Task: estimate the PBE result for the (111) facet of α′-Ag₃In (4.8 Å thick layer) (remark: doubtful: it includes the strain energy of another functional's geometry).
Answer: surface energy 0.5 J/m2

Task: estimate the PBEsol result for the (001) facet of MnP-type nickel monosilicide (space group Pnma) (5.5 Å thick layer).
Answer: surface energy 2.1 J/m2